Q: What does optB88-vdW give for Sr_Mg in MgW2O6 [Pmn21, orthorhombic] (1 out of 4)?
A: The density of states within about 0.4 eV of the Fermi level is 0.285 states/eV per atom.

Q: What does BEEF-vdW give for a neutral Fe vacancy (site 1 of 2) in FeNi2 [P-62m] (27-atom cell)?
A: The density of states within about 0.4 eV of the Fermi level is 0.956 states/eV per atom, the spin polarisation near the Fermi level is -55.43 %, the net spin moment of the cell is 33 μB and the largest spin moment on one atom is 2.861 μB.

Q: What does r²SCAN give for Vac_Si⁰ (site 1 of 2) in SrCaIr2Si2 [P4mm, tetragonal] (supercell size: 24 atoms)?
A: The density of states within about 0.4 eV of the Fermi level is 0.473 states/eV per atom.

Task: estimate the HSE result for Zn_Mg⁰ in MgPd5Zn2 [I4/mmm, tetragonal] (supercell size: 32 atoms).
Answer: density of states within about 0.4 eV of the Fermi level 0.164 states/eV per atom

Q: What does LAK give for Bi_Sc in Sc2AsSe [P63/mmc, hexagonal] (doped with 25% bismuth)?
A: The density of states within about 0.4 eV of the Fermi level is 0.428 states/eV per atom.

Q: What does LDA give for Au_Pd (site 1 of 2) in La8PtPd5 [I-4, tetragonal] (1 out of 10)?
A: The density of states within about 0.4 eV of the Fermi level is 1.048 states/eV per atom.

Task: estimate the HSE result for Sb_Ge (site 1 of 2) in HfCo4Ge6 [I-42m, tetragonal] (1 out of 18).
Answer: density of states within about 0.4 eV of the Fermi level 0.372 states/eV per atom

Q: What does GGA-PBEsol give for Co2Fe3Ni3 [P4mm, tetragonal]?
A: The density of states within about 0.4 eV of the Fermi level is 1.148 states/eV per atom, the spin polarisation near the Fermi level is -32.13 % and the largest spin moment on one atom is 2.614 μB.

Task: estimate the GGA-PBEsol result for Mo substituting for V in VZn7 [Fm-3m] (1 in 4) (remark: doubtful).
Answer: density of states within about 0.4 eV of the Fermi level 0.377 states/eV per atom

Task: estimate the HSE result for TaIrSi [Pnma, orthorhombic].
Answer: density of states within about 0.4 eV of the Fermi level 0.175 states/eV per atom

Q: What does r²SCAN give for In_Ge in tungsten digermanide (WGe2) [I4/mmm, tetragonal] (1 out of 18)?
A: The density of states within about 0.4 eV of the Fermi level is 0.251 states/eV per atom.

Q: What does SOGGA give for Vac_Nb⁰ in Ta2NbIr [P42/mmc, tetragonal] (supercell size: 32 atoms)?
A: The density of states within about 0.4 eV of the Fermi level is 0.673 states/eV per atom.

Q: What does rSCAN give for Hf substituting for Al in C11b Cr2Al [I4/mmm] (1 in 9)?
A: The density of states within about 0.4 eV of the Fermi level is 0.720 states/eV per atom.

Task: estimate the GGA-PBEsol result for Ga_Al⁰ (10-fold site) in Ca2Ga2Al5 [P4/mmm, tetragonal] (supercell size: 36 atoms).
Answer: density of states within about 0.4 eV of the Fermi level 0.332 states/eV per atom

Q: What does GGA-PBEsol give for As substituting for Si in SmCuSi [P63/mmc] (1 in 8)?
A: The density of states within about 0.4 eV of the Fermi level is 2.757 states/eV per atom and the largest spin moment on one atom is 5.466 μB.

Task: estimate the GGA-PBEsol result for Ta substituting for Ti in gamma-TiCu [P4/nmm] (1 in 16).
Answer: density of states within about 0.4 eV of the Fermi level 0.581 states/eV per atom

Q: What does r2SCAN-L give for La8Rh5Ag [I-4]?
A: The density of states within about 0.4 eV of the Fermi level is 0.662 states/eV per atom.

Q: What does HSE give for Pt_Al⁰ in MgPt2Al [P4/mmm, tetragonal] (supercell size: 32 atoms)?
A: The density of states within about 0.4 eV of the Fermi level is 0.194 states/eV per atom.

Q: What does GGA-PBEsol give for Vac_Sb⁰ in Mg4SnSb [P4/mmm, tetragonal] (supercell size: 48 atoms) (remark: doubtful)?
A: The density of states within about 0.4 eV of the Fermi level is 0.347 states/eV per atom.

Q: What does HISS give for Ni4AuAgIn6 [P2/m]?
A: The density of states within about 0.4 eV of the Fermi level is 0.329 states/eV per atom.

Q: What does r²SCAN give for V3Cr2Al2 [R-3m] (remark: doubtful)?
A: The density of states within about 0.4 eV of the Fermi level is 0.609 states/eV per atom, the spin polarisation near the Fermi level is 25.63 % and the largest spin moment on one atom is 2.210 μB.

Q: What does GGA-PBEsol give for a neutral Ru vacancy in RuAgO4 [C2/c] (24-atom cell) (remark: doubtful: the average over energy may be far from the value at the Fermi level itself, and can even change the other way)?
A: The density of states within about 0.4 eV of the Fermi level is 0.571 states/eV per atom.

Task: estimate the r²SCAN result for Cd_Zn in Cu4ZnAl [C2/m, monoclinic] (1 out of 6) (remark: doubtful).
Answer: density of states within about 0.4 eV of the Fermi level 0.255 states/eV per atom

Q: What does r²SCAN give for La_Ca in CaSc2In3 [P4/mmm, tetragonal] (1 out of 4)?
A: The density of states within about 0.4 eV of the Fermi level is 0.623 states/eV per atom.